Computed values

Formula & Space group & System & Functional & Result \\
\hline
MoW7SnSr23O48 & P-1, triclinic & - & r2SCANh & magnetic moment 0.00 μB/atom \\
Mg15O14 & P4/mmm, tetragonal & - & r2SCAN & ΔEf -2.76 eV per atom \\
V5CoY6O24(110) slab & F222, orthorhombic & on: anion & r2SCAN+U & E_ads(H) on an anion -2.47 eV \\
Nb2Ba3O6N & I4/mmm, tetragonal & - & r2SCAN & ΔEf -2.84 eV per atom \\
Ba16CuHf3O24 & P-1 & - & r2SCAN0 & atomic volume 17.9 Å3/atom \\
ZnSiF6 & R-3, rhombohedral & - & r2SCAN+rVV10 & ρ_calc 4.05 g/cm^3; energy relative to competing phases -46 meV per atom; cohesive energy per atom 4.60 eV per atom \\
CuPt2Rh & P4/mmm, tetragonal & - & r2SCAN & compression modulus 234 GPa \\
IrScSr & P4/nmm, tetragonal & - & r2SCAN & atomic volume 25.6 Å3/atom \\
TlIn6Al8IrO24 & P-3m1 & - & r2SCANh & calculated Eg 2.05 eV \\
CuGaGeTe4 & I-4 & - & r2SCAN+rVV10 & modulus of rigidity (G) 22 GPa; Young's modulus E 56 GPa \\
Sb2TeSe2 & Pnma, orthorhombic & - & r2SCAN+D4 & ΔEf -0.21 eV per atom \\
MgCs2O2 & Ibam, orthorhombic & - & r2SCAN & ρ_calc 4.63 g/cm^3; energy relative to competing phases 56 meV per atom; cohesive energy per atom 3.55 eV per atom \\
AlBeAgSe3 & P2_1, monoclinic & carriers: holes & HSE06 with spin-orbit coupling where it matters, at 300 K & HSE06 hole DOS mass 1.12 mₑ \\
SnGaF7 & P2_1, monoclinic & - & HSE06 & calculated Eg 5.53 eV \\
Th3La2Ge5 & R-3m, rhombohedral & - & r2SCAN & compression modulus 75 GPa \\
Ba6Sr20MgO26 & Cm & - & r2SCAN & ΔEf -2.82 eV per atom \\